Simulation summary

Within r2SCAN, Ni3Fe in I4/mmm, no. 139 is found to have a density of states within about 0.4 eV of the Fermi level of 0.767 states/eV per atom, a spin polarisation near the Fermi level of -63.39 % and a largest spin moment on one atom of 3.148 μB. When Ni3Fe (Cu3Au type, Pm-3m) is measured, the ordered moment is 2.97 μB (for Fe, ordered, neutron diffraction).

Within PBE, a bromine atom occupying a sulfur lattice site (Br_S) (next to 3 V) in WVS4 in P-6m2, no. 187 (1-in-16 replacement) is found to have a density of states within about 0.4 eV of the Fermi level of 0.310 states/eV per atom.

A tantalum atom occupying a tungsten lattice site (Ta_W) (site 3 of 3) in W3Mo2N5 in Cm, no. 8 (x_Ta = 11.1%) was studied in PBEsol, where its density of states within about 0.4 eV of the Fermi level equals 0.499 states/eV per atom.

Within r2SCAN, Ba in Im-3m is found to have a density of states within about 0.4 eV of the Fermi level of 1.413 states/eV per atom.

Mn substituting for Ni (site 2 of 2) in CoNi3Si8 in P4/mmm (1 in 12) was studied in r2SCAN+rVV10, where its density of states within about 0.4 eV of the Fermi level equals 0.161 states/eV per atom.

Within GFN1-xTB (tight binding), Ge3C2 in Cm (remark: doubtful: it relaxed to a cell whose proportions differ from the given one's by over 8%) is found to have a density of states within about 0.4 eV of the Fermi level of 0.162 states/eV per atom.

Within r2SCAN, a neutral Te vacancy (next to 3 Nb) in NbMoTe4 in P-6m2 (24-atom cell) is found to have a density of states within about 0.4 eV of the Fermi level of 0.257 states/eV per atom.

Within r2SCAN, a neutral germanium monovacancy (V_Ge) in C54 titanium digermanide (36-atom supercell) is found to have a density of states within about 0.4 eV of the Fermi level of 0.414 states/eV per atom.

Within MS2, a phosphorus atom occupying a nitrogen lattice site (P_N) (site 3 of 4) in WMo7N8 in Pmm2, no. 25 (x_P = 12.5%) is found to have a density of states within about 0.4 eV of the Fermi level of 0.418 states/eV per atom.

Within PBE, a neutral germanium monovacancy (V_Ge) in W2MoGe2Si4 in Imm2, no. 44 (27-atom supercell) is found to have a density of states within about 0.4 eV of the Fermi level of 0.359 states/eV per atom.

MoSi2-type Hf2Cu (at a (001) biaxial strain of -0.8%) was studied in r2SCAN, where its density of states within about 0.4 eV of the Fermi level equals 0.503 states/eV per atom.

AgAl in Pmmn, no. 59 (at a (010) biaxial strain of -1.2%) was studied in r2SCAN, where its density of states within about 0.4 eV of the Fermi level equals 0.254 states/eV per atom.

Ca2CrReO6 in Fm-3m, no. 225 was studied in PBE (remark: doubtful), where its density of states within about 0.4 eV of the Fermi level equals 0.226 states/eV per atom, its spin polarisation near the Fermi level equals -79.36 % and its largest spin moment on one atom equals 1.951 μB.

A neutral molybdenum monovacancy (V_Mo) (next to 6 N) in Nb2Mo2CN3 in P3m1, no. 156 (32-atom supercell) was studied in PBEsol, where its density of states within about 0.4 eV of the Fermi level equals 0.363 states/eV per atom.

Within LAK, HfZr2CN2 in P3m1, no. 156 is found to have a density of states within about 0.4 eV of the Fermi level of 0.284 states/eV per atom.

HfNbW2C3 in R3m, no. 160 was studied in r2SCAN+SOC, where its density of states within about 0.4 eV of the Fermi level equals 0.252 states/eV per atom.